DFT results

Ca2Cu3O5 in Cmmm | DFT-r2SCAN | 3d orbital population per Cu atom (occupied states): 9.2 | occupied Cu 3d band center relative to the valence band maximum: -2.85 eV | 2p orbital population per O atom (occupied states): 5.2 | occupied O 2p band center relative to the valence band maximum: -3.42 eV
TaV4Sb4 in I4/m | DFT-r2SCAN | 5d orbital population per Ta atom (occupied states): 4.1 | centroid of the occupied Ta 5d PDOS (EF = 0): -2.31 eV | 3d orbital population per V atom (occupied states): 4.0 | centroid of the occupied V 3d PDOS (EF = 0): -1.68 eV | 5s orbital population per Sb atom (occupied states): 1.6 | centroid of the occupied Sb 5s PDOS (EF = 0): -9.67 eV
RbNaHgCl4 in P21/m | r²SCAN+rVV10 | 4p orbital population per Rb atom (occupied states): 6.0 | occupied Rb 4p band center relative to the valence band maximum: -8.66 eV | 5d orbital population per Hg atom (occupied states): 9.9 | occupied Hg 5d band center relative to the valence band maximum: -5.22 eV | 3p orbital population per Cl atom (occupied states): 5.7 | occupied Cl 3p band center relative to the valence band maximum: -1.19 eV
YMnO3 in P21/m | r²SCAN+U | 4d orbital population per Y atom (occupied states): 1.2 | occupied Y 4d band center relative to the valence band maximum: -2.79 eV | 3d orbital population per Mn atom (occupied states): 4.9 | occupied Mn 3d band center relative to the valence band maximum: -2.92 eV | 2p orbital population per O atom (occupied states): 5.0 | occupied O 2p band center relative to the valence band maximum: -2.33 eV
Ca8Rh3Au2 in Cmmm | DFT-r2SCAN | 4d orbital population per Rh atom (occupied states): 9.1 | centroid of the occupied Rh 4d PDOS (EF = 0): -1.59 eV | 5d orbital population per Au atom (occupied states): 9.9 | centroid of the occupied Au 5d PDOS (EF = 0): -4.89 eV
Eu2O2(CN2) in P-3m1 | DFT-r2SCAN | 2p orbital population per O atom (occupied states): 4.8 | centroid of the occupied O 2p PDOS (EF = 0): -2.44 eV | 2p orbital population per N atom (occupied states): 3.9 | centroid of the occupied N 2p PDOS (EF = 0): -3.39 eV
Cs2Pu(PO4)2 in P-3m1 | r²SCAN+U | 3p orbital population per P atom (occupied states): 1.0 | occupied P 3p band center relative to the valence band maximum: -4.86 eV | 2p orbital population per O atom (occupied states): 5.0 | occupied O 2p band center relative to the valence band maximum: -2.53 eV
C6H8Cl2N2Pt in P2/c | r²SCAN+rVV10 | 2p orbital population per C atom (occupied states): 2.6 | occupied C 2p band center relative to the valence band maximum: -5.88 eV | 3p orbital population per Cl atom (occupied states): 5.5 | occupied Cl 3p band center relative to the valence band maximum: -3.77 eV
Co3PtAl4 in P4/mmm | DFT-r2SCAN | 3d orbital population per Co atom (occupied states): 8.0 | centroid of the occupied Co 3d PDOS (EF = 0): -2.10 eV | 5d orbital population per Pt atom (occupied states): 9.0 | centroid of the occupied Pt 5d PDOS (EF = 0): -4.92 eV | 3p orbital population per Al atom (occupied states): 2.3 | centroid of the occupied Al 3p PDOS (EF = 0): -4.62 eV
Y6Ru5Rh in Immm | DFT-r2SCAN | 4d orbital population per Y atom (occupied states): 2.0 | centroid of the occupied Y 4d PDOS (EF = 0): -1.88 eV | 4d orbital population per Ru atom (occupied states): 7.5 | centroid of the occupied Ru 4d PDOS (EF = 0): -1.44 eV | 4d orbital population per Rh atom (occupied states): 8.4 | centroid of the occupied Rh 4d PDOS (EF = 0): -2.18 eV
TaTcSi in P-62m | DFT-r2SCAN | 5d orbital population per Ta atom (occupied states): 4.1 | centroid of the occupied Ta 5d PDOS (EF = 0): -3.53 eV | 4d orbital population per Tc atom (occupied states): 6.3 | centroid of the occupied Tc 4d PDOS (EF = 0): -3.29 eV | 3p orbital population per Si atom (occupied states): 2.9 | centroid of the occupied Si 3p PDOS (EF = 0): -4.79 eV
BaFeIrO6 in P312 | r²SCAN+U | 2p orbital population per O atom (occupied states): 4.9 | centroid of the occupied O 2p PDOS (EF = 0): -3.31 eV
Y3AgAu2 in P4/mmm | DFT-r2SCAN | 4d orbital population per Y atom (occupied states): 2.1 | centroid of the occupied Y 4d PDOS (EF = 0): -2.39 eV | 4d orbital population per Ag atom (occupied states): 9.7 | centroid of the occupied Ag 4d PDOS (EF = 0): -5.21 eV | 5d orbital population per Au atom (occupied states): 9.6 | centroid of the occupied Au 5d PDOS (EF = 0): -5.06 eV
Ir2Al5 in Cccm | DFT-r2SCAN | 5d orbital population per Ir atom (occupied states): 8.2 | centroid of the occupied Ir 5d PDOS (EF = 0): -3.61 eV | 3p orbital population per Al atom (occupied states): 2.1 | centroid of the occupied Al 3p PDOS (EF = 0): -4.61 eV
La4CoAg3 in P4/mmm | DFT-r2SCAN | 4d orbital population per Ag atom (occupied states): 9.7 | centroid of the occupied Ag 4d PDOS (EF = 0): -5.10 eV
EuEr2S4 in Pnma | DFT-r2SCAN | 5d orbital population per Eu atom (occupied states): 1.3 | 4f orbital population per Eu atom (occupied states): 6.9 | occupied Eu 4f band center relative to the valence band maximum: -0.08 eV | 5d orbital population per Er atom (occupied states): 1.8 | 3p orbital population per S atom (occupied states): 4.7 | occupied S 3p band center relative to the valence band maximum: -3.84 eV
HfCuAu2 in Pmmn | DFT-r2SCAN | 5d orbital population per Hf atom (occupied states): 3.2 | centroid of the occupied Hf 5d PDOS (EF = 0): -3.21 eV | 3d orbital population per Cu atom (occupied states): 9.7 | centroid of the occupied Cu 3d PDOS (EF = 0): -3.01 eV | 5d orbital population per Au atom (occupied states): 9.5 | centroid of the occupied Au 5d PDOS (EF = 0): -5.45 eV
La2FeSnO6 in R-3 | r²SCAN+U | 5d orbital population per La atom (occupied states): 1.2 | occupied La 5d band center relative to the valence band maximum: -4.27 eV | 4f orbital population per La atom (occupied states): 0.2 | occupied La 4f band center relative to the valence band maximum: -3.50 eV | 3d orbital population per Fe atom (occupied states): 6.1 | occupied Fe 3d band center relative to the valence band maximum: -3.53 eV
HfTi3C4 in Pm-3m | DFT-r2SCAN | 5d orbital population per Hf atom (occupied states): 2.9 | 3d orbital population per Ti atom (occupied states): 2.7 | 2p orbital population per C atom (occupied states): 3.3 | centroid of the occupied C 2p PDOS (EF = 0): -2.96 eV
CrRh3 in P63/mmc | DFT-r2SCAN | 3d orbital population per Cr atom (occupied states): 4.9 | centroid of the occupied Cr 3d PDOS (EF = 0): -2.37 eV | 4d orbital population per Rh atom (occupied states): 8.2 | centroid of the occupied Rh 4d PDOS (EF = 0): -3.18 eV
Sr2Rh4GaSb3 in P-4m2 | DFT-r2SCAN | 4d orbital population per Rh atom (occupied states): 8.6 | centroid of the occupied Rh 4d PDOS (EF = 0): -2.55 eV | 4s orbital population per Ga atom (occupied states): 1.3 | centroid of the occupied Ga 4s PDOS (EF = 0): -6.54 eV | 4p orbital population per Ga atom (occupied states): 2.2 | centroid of the occupied Ga 4p PDOS (EF = 0): -3.00 eV
ScZr2In in I4/mmm | DFT-r2SCAN | 5p orbital population per In atom (occupied states): 2.6 | centroid of the occupied In 5p PDOS (EF = 0): -2.12 eV
K2CaI4 in Pbam | r²SCAN+rVV10 | 3p orbital population per K atom (occupied states): 6.0 | occupied K 3p band center relative to the valence band maximum: -12.58 eV | 5p orbital population per I atom (occupied states): 5.7 | occupied I 5p band center relative to the valence band maximum: -1.02 eV
KCo(CO3)(PO4) in P-1 | r²SCAN+U | 3p orbital population per K atom (occupied states): 6.0 | occupied K 3p band center relative to the valence band maximum: -10.85 eV | 3d orbital population per Co atom (occupied states): 6.9 | occupied Co 3d band center relative to the valence band maximum: -3.44 eV | 2p orbital population per C atom (occupied states): 1.4 | occupied C 2p band center relative to the valence band maximum: -5.50 eV